Relaxed structures from a DFT study of Sn on Ge's site next to interstitial F in Ge (Fd-3m); at the measured lattice

They can include metastable forms, forms that only their symmetry keeps from distorting, and reference structures, such as a clean host or a free molecule. Many lattices were held, and may come from another functional. Learned potentials proposed many of the starting structures, and made any amorphous part.

A supercell with the defect (1 F, 63 Ge and 1 Sn atoms, charge +1), relaxed in r2SCAN:
65
Lattice="-11.3141 0.0001 0 -0.0001 11.3155 0 0 0 -11.3156" pbc="T T T"
Ge -5.001 0.734 -10.66
Ge -10.602 0.71 -10.62
Ge -7.763 3.549 -10.593
Ge -2.126 3.52 -10.614
Ge -4.949 6.354 -10.609
Ge -7.777 9.185 -10.626
Ge -2.136 9.176 -10.625
Ge -10.611 6.41 -10.545
Ge -3.654 10.569 -9.314
Ge -0.71 2.098 -9.207
Ge -6.33 2.151 -9.196
Ge -9.205 4.948 -9.198
Ge -3.527 4.939 -9.204
Ge -6.384 7.758 -9.207
Ge -0.714 7.82 -9.155
Ge -9.167 10.631 -9.224
Ge -2.273 0.681 -7.953
Ge -7.72 0.7 -7.821
Ge -10.628 3.545 -7.799
Ge -4.92 3.541 -7.755
Ge -7.789 6.349 -7.783
Ge -2.119 6.345 -7.782
Ge -10.533 9.21 -7.772
Ge -4.971 9.161 -7.795
Ge -1.091 10.295 -6.7
Ge -9.04 2.245 -6.503
Ge -3.511 2.09 -6.366
Ge -0.699 4.948 -6.357
Ge -6.335 4.979 -6.376
Ge -3.594 7.703 -6.383
Ge -6.347 10.601 -6.376
Ge -9.177 7.757 -6.339
F -0.622 0.406 -5.557
Ge -4.944 0.696 -4.961
Ge -7.714 3.586 -4.965
Ge -7.717 9.146 -4.964
Ge -2.103 3.525 -4.95
Ge -10.6 6.347 -4.939
Ge -4.961 6.337 -4.936
Ge -2.213 9.068 -4.943
Sn -10.223 1.084 -4.566
Ge -6.356 2.113 -3.551
Ge -3.541 4.923 -3.559
Ge -3.517 10.611 -3.562
Ge -9.165 4.961 -3.529
Ge -0.713 7.745 -3.538
Ge -6.323 7.768 -3.522
Ge -9.098 10.428 -3.43
Ge -0.751 2.335 -3.298
Ge -7.772 0.709 -2.109
Ge -2.112 0.692 -2.113
Ge -4.95 3.523 -2.128
Ge -2.148 6.346 -2.129
Ge -7.761 6.373 -2.113
Ge -10.647 9.14 -2.076
Ge -4.929 9.211 -2.123
Ge -10.576 3.689 -1.968
Ge -9.178 2.142 -0.684
Ge -3.536 2.108 -0.724
Ge -6.353 4.946 -0.712
Ge -9.198 7.755 -0.689
Ge -3.544 7.767 -0.721
Ge -6.369 10.611 -0.723
Ge -0.709 10.605 -0.693
Ge -0.734 5.044 -0.618

A supercell with the defect (1 F, 63 Ge and 1 Sn atoms, charge +1), relaxed in HSE06:
65
Lattice="-11.3141 0.0001 0 -0.0001 11.3155 0 0 0 -11.3156" pbc="T T T"
Ge -4.997 0.73 -10.659
Ge -10.608 0.71 -10.616
Ge -7.77 3.542 -10.598
Ge -2.124 3.526 -10.607
Ge -10.605 6.402 -10.553
Ge -4.953 6.359 -10.607
Ge -7.779 9.188 -10.618
Ge -2.135 9.179 -10.623
Ge -3.648 10.572 -9.308
Ge -6.336 2.145 -9.201
Ge -0.708 2.105 -9.201
Ge -9.199 4.948 -9.196
Ge -3.533 4.943 -9.202
Ge -6.38 7.766 -9.202
Ge -0.715 7.804 -9.17
Ge -9.175 10.631 -9.218
Ge -2.271 0.687 -7.946
Ge -7.725 0.7 -7.817
Ge -10.624 3.548 -7.793
Ge -4.927 3.537 -7.761
Ge -2.125 6.349 -7.782
Ge -7.784 6.351 -7.781
Ge -10.542 9.188 -7.79
Ge -4.969 9.169 -7.787
Ge -1.092 10.282 -6.714
Ge -9.028 2.259 -6.496
Ge -3.521 2.092 -6.365
Ge -6.33 4.98 -6.376
Ge -0.704 4.951 -6.36
Ge -3.593 7.709 -6.379
Ge -6.352 10.605 -6.371
Ge -9.181 7.757 -6.343
F -0.54 0.367 -5.6
Ge -4.951 0.7 -4.954
Ge -2.112 3.53 -4.953
Ge -7.707 3.597 -4.957
Ge -7.722 9.145 -4.964
Ge -10.605 6.349 -4.942
Ge -4.957 6.337 -4.936
Ge -2.214 9.074 -4.939
Sn -10.206 1.095 -4.559
Ge -3.539 4.929 -3.551
Ge -3.528 10.609 -3.557
Ge -6.357 2.119 -3.541
Ge -9.175 4.958 -3.531
Ge -6.328 7.764 -3.526
Ge -0.711 7.75 -3.538
Ge -9.093 10.433 -3.427
Ge -0.763 2.321 -3.314
Ge -7.767 0.705 -2.103
Ge -2.123 0.692 -2.111
Ge -4.951 3.53 -2.119
Ge -7.769 6.37 -2.117
Ge -2.143 6.351 -2.125
Ge -10.647 9.144 -2.076
Ge -4.936 9.202 -2.122
Ge -10.586 3.673 -1.981
Ge -9.185 2.135 -0.69
Ge -3.535 2.115 -0.717
Ge -6.36 4.95 -0.709
Ge -9.195 7.76 -0.691
Ge -3.542 7.769 -0.718
Ge -6.366 10.606 -0.718
Ge -0.712 10.609 -0.696
Ge -0.728 5.037 -0.624

A supercell with the defect (1 F, 63 Ge and 1 Sn atoms, charge +1), relaxed in PBEsol:
65
Lattice="-11.3141 0.0001 0 -0.0001 11.3155 0 0 0 -11.3156" pbc="T T T"
Ge -5.01 0.739 -10.672
Ge -10.607 0.711 -10.617
Ge -7.768 3.541 -10.601
Ge -2.122 3.52 -10.608
Ge -4.952 6.357 -10.607
Ge -7.771 9.18 -10.625
Ge -2.133 9.177 -10.62
Ge -10.608 6.415 -10.534
Ge -3.665 10.567 -9.326
Ge -0.706 2.102 -9.197
Ge -6.329 2.155 -9.2
Ge -9.202 4.942 -9.199
Ge -3.53 4.941 -9.205
Ge -6.375 7.764 -9.198
Ge -9.165 10.629 -9.233
Ge -0.71 7.831 -9.143
Ge -2.284 0.683 -7.961
Ge -7.716 0.696 -7.83
Ge -10.624 3.545 -7.79
Ge -4.92 3.541 -7.754
Ge -7.786 6.344 -7.787
Ge -2.12 6.348 -7.785
Ge -10.521 9.219 -7.763
Ge -4.964 9.166 -7.783
Ge -1.09 10.301 -6.704
Ge -9.025 2.245 -6.507
Ge -3.516 2.087 -6.365
Ge -0.704 4.95 -6.358
Ge -6.331 4.981 -6.374
Ge -3.582 7.708 -6.378
Ge -6.35 10.604 -6.373
Ge -9.174 7.749 -6.341
F -0.638 0.468 -5.591
Ge -4.951 0.699 -4.955
Ge -2.103 3.519 -4.952
Ge -7.706 3.585 -4.962
Ge -7.709 9.131 -4.968
Ge -10.603 6.345 -4.94
Ge -4.951 6.336 -4.936
Ge -2.199 9.073 -4.935
Sn -10.211 1.082 -4.566
Ge -3.538 4.918 -3.559
Ge -3.524 10.606 -3.563
Ge -6.357 2.115 -3.54
Ge -9.17 4.95 -3.537
Ge -0.708 7.742 -3.53
Ge -6.314 7.761 -3.52
Ge -9.114 10.401 -3.445
Ge -0.752 2.329 -3.297
Ge -7.793 0.701 -2.127
Ge -2.119 0.688 -2.117
Ge -4.95 3.527 -2.119
Ge -2.152 6.345 -2.127
Ge -7.766 6.366 -2.123
Ge -10.651 9.132 -2.059
Ge -4.93 9.208 -2.118
Ge -10.58 3.691 -1.964
Ge -9.185 2.135 -0.693
Ge -3.53 2.112 -0.722
Ge -6.359 4.95 -0.71
Ge -9.191 7.748 -0.687
Ge -3.541 7.768 -0.715
Ge -6.379 10.612 -0.732
Ge -0.714 10.61 -0.693
Ge -0.736 5.052 -0.612

A supercell with the defect (1 F, 63 Ge and 1 Sn atoms, charge +1), relaxed in RPBE:
65
Lattice="-11.3141 0.0001 0 -0.0001 11.3155 0 0 0 -11.3156" pbc="T T T"
Ge -5.015 0.744 -10.678
Ge -10.608 0.714 -10.619
Ge -7.768 3.54 -10.601
Ge -2.12 3.518 -10.609
Ge -4.952 6.358 -10.607
Ge -7.77 9.177 -10.629
Ge -2.131 9.176 -10.618
Ge -10.611 6.423 -10.524
Ge -3.677 10.562 -9.335
Ge -0.708 2.1 -9.195
Ge -6.324 2.162 -9.197
Ge -9.207 4.937 -9.2
Ge -3.527 4.942 -9.208
Ge -6.376 7.763 -9.197
Ge -9.162 10.63 -9.241
Ge -0.704 7.846 -9.129
Ge -2.293 0.68 -7.973
Ge -7.711 0.692 -7.838
Ge -10.628 3.542 -7.787
Ge -4.915 3.545 -7.751
Ge -7.788 6.34 -7.791
Ge -2.117 6.349 -7.787
Ge -10.507 9.233 -7.753
Ge -4.963 9.165 -7.781
Ge -1.092 10.3 -6.709
Ge -9.026 2.236 -6.514
Ge -3.513 2.085 -6.367
Ge -6.332 4.983 -6.376
Ge -0.705 4.95 -6.357
Ge -3.582 7.705 -6.378
Ge -6.35 10.605 -6.373
Ge -9.171 7.745 -6.341
F -0.666 0.49 -5.578
Ge -4.95 0.701 -4.956
Ge -2.1 3.516 -4.952
Ge -7.706 3.578 -4.967
Ge -7.704 9.127 -4.97
Ge -10.602 6.345 -4.941
Ge -4.952 6.335 -4.932
Ge -2.196 9.069 -4.933
Sn -10.207 1.086 -4.557
Ge -3.54 4.911 -3.559
Ge -3.521 10.608 -3.566
Ge -6.36 2.111 -3.538
Ge -9.167 4.947 -3.542
Ge -0.708 7.738 -3.528
Ge -6.31 7.764 -3.514
Ge -9.122 10.386 -3.45
Ge -0.748 2.344 -3.283
Ge -7.801 0.692 -2.136
Ge -2.115 0.689 -2.123
Ge -4.953 3.524 -2.118
Ge -2.154 6.341 -2.129
Ge -7.765 6.365 -2.126
Ge -10.657 9.127 -2.054
Ge -4.924 9.213 -2.116
Ge -10.572 3.705 -1.953
Ge -9.182 2.131 -0.696
Ge -3.527 2.11 -0.725
Ge -6.359 4.95 -0.71
Ge -9.191 7.742 -0.687
Ge -3.538 7.766 -0.715
Ge -6.382 10.612 -0.736
Ge -0.716 10.611 -0.692
Ge -0.737 5.06 -0.603
